Simulation summary

GeSi5C5Sn (P3m1, trigonal) (+1.6% biaxial strain in the (0001) plane, other dimensions held) was studied in r2SCAN meta-GGA (remark: without LO-TO splitting), where its highest zone-center phonon frequency equals 859 cm⁻¹.

BaAgAl (P4/nmm, tetragonal) was studied in WC, where its calculated band gap equals 0.00 eV.